formula	space group	functional	result
Sr2BeHfS5	#36	DFT (r2SCAN)	effective hole mass along the crystallographic c axis 1.2 m₀; a-axis hole effective mass 1.5 m₀; m_h* along b 2.0 m₀
Co3Sn(PO4)4	#6	r2SCAN+U	a-axis hole effective mass 5.2 m₀; m_h* along b 6.2 m₀
Bi2O3	#60	r2SCAN+rVV10	effective hole mass along the crystallographic c axis 1.4 m₀; a-axis hole effective mass 2.1 m₀; m_h* along b 3.2 m₀
Rb3Ce2YS6	#12	r2SCAN+rVV10	m_h* along b 38 m₀; a-axis hole effective mass 38 m₀
KSO2Br	#59	r2SCAN+rVV10	a-axis hole effective mass 0.22 m₀; m_h* along b 21 m₀; effective hole mass along the crystallographic c axis 31 m₀
TlPdTc2O8	#2	DFT (r2SCAN)	hole effective mass at 9° from the b axis 2.3 m₀; hole effective mass at 15° from [1−1−1] 6.4 m₀; hole mass 24° off the a-axis 20 m₀
K2P2O5F2	#15	DFT (r2SCAN)	m_h* along b 12 m₀; effective mass of holes at 2° to the c-axis 16 m₀
Rb2Cr2US6	#12	r2SCAN+rVV10	a-axis hole effective mass 1.9 m₀; m_h* along b 33 m₀
Co7(TeO3)4Br6	C2/c	r2SCAN+U	m_h* along b 3.0 m₀; effective mass of holes at 2° to the c-axis 8.5 m₀; m_h* (2° from a*) 20 m₀
PbSnS2	#26	r2SCAN+rVV10	a-axis hole effective mass 0.35 m₀; m_h* along b 0.52 m₀; effective hole mass along the crystallographic c axis 1.3 m₀
Li4TlSbO6	#12	DFT (r2SCAN)	hole effective mass along [101] 0.59 m₀; m_h* along b 1.4 m₀; hole effective mass along [10−1] 9.0 m₀
Cs3Li2UCl9	#164	r2SCAN+U	effective hole mass parallel to the ab plane 16 m₀